Calculated properties

With G0W0@ωB97X-D3(BJ)//ωB97X-D3(BJ), we obtain for gaseous Ti(C5Me5)(OMe)3 (name: trimethoxo(pentamethylcyclopentadienyl)titanium) (remark: not checked against measurements) a binding energy of occupied level 1 (counted from the highest, with levels of like energy grouped) of 8.0 eV, a binding energy of occupied level 2 (counted from the highest, with levels of like energy grouped) of 9.5 eV, a binding energy of occupied level 3 (counted from the highest, with levels of like energy grouped) of 9.7 eV, a binding energy of occupied level 4 (counted from the highest, with levels of like energy grouped) of 10.2 eV, a binding energy of occupied level 5 (counted from the highest, with levels of like energy grouped) of 10.4 eV and a binding energy of occupied level 6 (counted from the highest, with levels of like energy grouped) of 10.7 eV. With PBEsol (partly with r²SCAN force constants) + T-matrix and Boltzmann transport, we obtain for As on O's site in wurtzite BeO (P63mc) (neutral, 1 unpaired electron, 1e20 defects/cm³) (remark: the same calculation in r2SCAN missed its lab check; leaves out scattering by the defect's spin or reorientation; from a small supercell, whose images affect the defect strongly; rough, as an atom is too loosely held to be harmonic) a mean phonon-defect scattering rate (3 THz) of 46 ns⁻¹, a mean phonon-defect scattering rate (4 THz) of 100 ns⁻¹, a mean phonon-defect scattering rate (6 THz) of 260 ns⁻¹, a mean phonon-defect scattering rate (8 THz) of 140 ns⁻¹, a mean phonon-defect scattering rate (12 THz) of 160 ns⁻¹ and a mean phonon-defect scattering rate (16 THz) of 180 ns⁻¹. With harmonic transition-state theory on rev-vdW-DF2, we obtain for the reaction Si$_2$H$_6$* → SiH$_3$SiH$_2$* + H* on Si-terminated IrSi(011) (axes b < a < c) precovered with 8.9 Cl per nm² (cell cross-section 1.57 nm^2) (remark: this method missed its lab check on clean surfaces' barriers) a log10 of the forward rate constant in s⁻¹ (200 °C) of 3.2, a log10 of the forward rate constant in s⁻¹ (300 °C) of 4.3, a log10 of the forward rate constant in s⁻¹ (400 °C) of 5.1, a log10 of the backward rate constant in s⁻¹ (300 °C, per site at unit coverages) of -6.8 and a log10 of the reaction probability per collision from the gas (300 °C, if the layer doesn't block it) of -8.1. With HSE06 on r²SCAN geometries, we obtain for an O atom (of a hydroxyl; neighbours Zn at 2.01 Å (which has 4 O), In at 2.12 Å (4 O), Zn at 2.18 Å (5 O); H at 1.013 Å; 1.01 Å from the defect) at interstitial H (charge -1; as a hydroxyl; nearest metals In at 2.3 Å, Zn at 2.3 Å, Zn at 2.6 Å, In at 2.7 Å and In at 2.8 Å) in amorphous mixed oxide of indium, gallium and zinc in the atomic proportions 3:1:1 (remark: such values missed their lab check; a learned potential made the glass; it may ionize in a larger cell; metals trap two of the electrons, and in HSE06 such forms are almost never as stable as charge +1; the sign means little, as η is near 1) a quadrupole coupling C_Q of ¹⁷O of 3.09 MHz and a field-gradient asymmetry η of 0.99. Calculations on an individual Bi atom on the (0001) surface of Ti with DFT (PBEsol) (remark: the same calculation in r2SCAN+rVV10 missed its lab check on barriers; the saddle is unconfirmed; the program warned about an electronic state) yield a hopping diffusion barrier in the easiest direction of 0.038 eV. Calculations on the reaction Ru(acac)2(CO)$_2$* → Ru(acac)(CO)$_2$* + acac* on Ru(0001) precovered with 3.8 NH per nm² (1.59 nm² cell, acac: acetylacetonate) with harmonic transition-state theory on rev-vdW-DF2 (remark: this method missed its lab check on clean surfaces' barriers; any barrier to entering the layer is left out; DFT didn't follow the whole path; may be too fast, as any rise to the separated fragments isn't counted) yield a log10 of the reaction probability per collision from the gas (300 °C, if the layer doesn't block it) of 0.0. With LAK on r²SCAN geometries, we obtain for an In atom (bonded to 6 O and 1 H; to 6 O without the defect; 2.07 Å from the defect) at an O vacancy holding two H (charge +2; as one H on metal and a hydroxyl; the missing O was bonded to 3 In and 1 Ga; nearest metals In at 2.1 Å, Ga at 2.2 Å, In at 2.2 Å, In at 2.5 Å and In at 3.4 Å) in amorphous oxide of In and Ga in the atomic ratio 3:1 (remark: such values missed their lab check, which had only other elements; a learned potential made the glass) a quadrupole coupling C_Q of ¹¹⁵In of -60 MHz. With r²SCAN+rVV10//rev-vdW-DF2, we obtain for MoCl$_4$(ads) on O-precovered Mo(321) with an O areal density of 10.8 × 10^14 cm⁻² (cell cross-section 1.11 nm^2) (remark: the same calculation in rev-vdW-DF2 missed its lab check on clean surfaces; the layer rearranges into a higher form than its reference, and a lower one may exist; it may split as it lands) an adsorption energy (negative if bound) of -3.54 eV. With r²SCAN on HSE06 geometries, we obtain for a complex of Ga replacing In and Mg replacing In in bixbyite In$_2$O$_3$ (charge 0, spin 1/2, on the In site with 6 O at a mean 2.18 Å and the In site with 6 O at a mean 2.19 Å, about C1 symmetry, nucleus: O with 1 Ga at 2.15 Å, 1 Mg at 2.15 Å and 1 In at 2.33 Å, with the most spin) (remark: a lower, rearranged state exists; in a test radical the isotropic part was over 25% off the all-electron value) an isotropic ¹⁷O hyperfine coupling a of -87.2 MHz and an axial ¹⁷O hyperfine coupling b (A∥ = a + 2b) of -102 MHz. Calculations on a Zn atom (bonded to 4 O; 2.70 Å from the defect) at interstitial H (charge -1; as a hydroxyl; nearest metals Zn at 2.6 Å, Zn at 2.7 Å, Zn at 2.9 Å, Ga at 3.0 Å and In at 3.2 Å) in amorphous mixed oxide of indium, gallium and zinc in the atomic proportions 1:3:6 with HSE06 on r²SCAN geometries (remark: such values missed their lab check; a learned potential made the glass; it may ionize in a larger cell; metals trap two of the electrons, and in HSE06 such forms are almost never as stable as charge +1) yield a quadrupole coupling C_Q of ⁶⁷Zn of -11.2 MHz. With r²SCAN+rVV10, we obtain for a loss peak (mostly the umbrella of CH3 bonded to Si) in the infrared difference spectrum (after less before, reacting groups only, field normal to the surface, 20 cm-1 line width) of the step SiMe3* → SiMe2* + Me* (earlier: SiMe3(NMe2) dissociates at its bond to NMe2) on bare Al(111) (1.1 nm² cell) (remark: not checked against measurements; the product may have lower forms) an infrared intensity lost (per cell, as that of one line of the same height) of 3.3 km/mol. With r²SCAN ΔSCF on r²SCAN+rVV10 geometries, we obtain for a Cl atom (bonded to Hf of the surface) of reacted SiMe2Cl2 (split into C2H6ClSi (on O) and Cl (on Hf)) on OH-terminated amorphous HfO$_2$ (6.7 OH nm⁻²) (surface coverage 0.84 nm⁻²) (remark: its lab check passed, but had no case like this; one small patch, and a learned potential made the glass; other products may be lower) a core-level Cl 2p3/2 binding energy (from the vacuum level of the adsorbate-free surface, calibrated to one measured line) of 202.81 eV.